1. hexagonal GaN, Sn replacing Ga next to Li replacing Ga, 0 charge state, S = 1/2, symmetry close to C1: r2SCAN on HSE06 geometries net spin magnetization summed over all Ga sites -0.02 electrons, net spin magnetization summed over all Li sites 0.02 electrons, net spin magnetization summed over all N sites 1.00 electrons, net spin magnetization summed over all Sn sites 0.00 electrons